## monoclinic CsPd2F5 (C2/c), neutral point defect Vac_{F} (site 1 of 2), supercell size: 32 atoms
HSE results
density of states within about 0.4 eV of the Fermi level: 0.179 states/eV per atom